DFT results

Crystal	System	Theory	Z*(Zr), mean [e]	Z*(O), mean [e]
oxygen-deficient ferroelectric o-phase ZrO2 (Pca2_1), uncompensated, O-site vacancy fraction 1.56%	film orientation: (001), biaxial strain: -2%, cell: Zr32O63	r²SCAN+rVV10	5.34	-2.71